Computed values

HfNAt (space group Pmmn), isolated sheet, 1 ML | rVV10 | energy of cleavage: 0.4 J m⁻²
InAlI4 (space group P21/m), neutral vacancy on the iodine sublattice (V(I)) (site 1 of 6), supercell size: 24 atoms, reference: pure elements | r²SCAN+rVV10 | formation energy: 2.9 eV
CdZn3Te4 (space group R3m) | DFT-r2SCAN | cell parameter a: 4.394 Å | length of lattice vector c: 43.31 Å
orthorhombic TlO4Cl (space group Pnma), (001) face, 11.2 Å thin film | DFT-r2SCAN | γ_surf: 0.1 J m⁻²
PdAl, (110)-cut slab, about 10 Å thick, with zinc in place of the outermost aluminum | DFT-HSE06 | electronic density of states near the Fermi level (within about 0.2 eV): 0.241 states/eV per atom
RbNa2Bi (space group Fm-3m), (110) surface, 14.1 Å film | DFT-HSE06 | conduction band minimum below the vacuum level: 2.9 eV
Y7Rh3 (space group P63mc), neutral vacancy on the yttrium sublattice (V(Y)) (site 1 of 3), 40 atoms per supercell | DFT-r2SCAN | electronic density of states near the Fermi level (within about 0.4 eV): 0.891 states/eV per atom
Ga3AlTeSe3 (space group P3m1), substitutional antimony impurity at the tellurium site (Sb(Te)) (next to 3 Al), 1 in every 6 substituted | SevenNet-l3i5+D3(BJ) (machine-learned potential) | ΔE_sub: 1.0 eV
Fe6In2B (space group P-62m) | PBEsol+DMFT | largest lasting magnetic moment of any d shell in the paramagnetic regime: 1.935 μB | largest unscreened (instantaneous) d-shell local moment: 2.381 μB
Cd5Zn2Se7 (space group R3m) | DFT-PBEsol | enthalpy of formation: -0.6 eV per atom
MgYRh4Sb2 (space group R-3m), (11-20) surface, 11.1 Å film | DFT-r2SCAN | γ_surf: 1.2 J m⁻²
ilmenite CdSnO3 (space group R-3), Te substituting for Sn, 1 in 8 | DFT-r2SCAN | cell parameter a: 5.517 Å | length of lattice vector c: 14.98 Å | average distance from the dopant site to its 6 nearest neighbors: 2.160 Å | relative change in mean atomic volume: 1.227 %
Au3Sn3BiSb2 (space group P1) | DFT-HSE06 | theoretical energy gap: 0.0 eV
Ti2Ta2Nb2C3 (space group C2/m), (001) face, 7.2 Å thin film | DFT-r2SCAN | theoretical energy gap: 0.0 eV
PaO2 (space group Fm-3m), Gd substituting for Pa, 1 in 8 | DFT-PBEsol | cell parameter a: 5.393 Å | average distance from the dopant site to its 8 nearest neighbors: 2.404 Å | relative change in mean atomic volume: 0.054 %
SrAlSiH (space group P3m1), (11-20) face, 12.6 Å thin film | DFT-HSE06 | conduction band minimum below the vacuum level: 3.2 eV